Computed values

HSE06 gives MoNb4N5 in P-6m2 (remark: without LO-TO splitting) a highest optical phonon frequency at Γ of 641 cm-1.
MACE-MPA-0 (machine-learned potential) predicts that NbNi4 in I4/m (remark: without LO-TO splitting) has a highest optical phonon frequency at Γ of 220 cm-1.
LDA gives SiGe7 in P-4m2 (-3% uniaxial strain along [110]) a total energy per atom referenced to zero strain of 6.016 meV atom⁻¹ and a tension-positive uniaxial stress of -2.678 GPa.
PBEsol gives Sc3Al in Pm-3m (remark: doubtful: two programs disagree under PBEsol) an e-ph coupling constant of 0.437.